First-principles data

CsWSbO6 [Imma, No. 74] | r2SCAN | formation energy: -2.10 eV per atom
CsFeI4 [Pnma, No. 62] | r2SCAN+U+rVV10 | largest atomic moment: 3.82 μB | magnetisation: 0.00 T | lead of parallel spins over the best other order: -20 meV per magnetic atom
Ti5Se4 [I4/m] | PBE | volume: 18.3 Å³ per atom
KZnP [P-6m2] | LAK | net magnetic moment: 0.00 μB per atom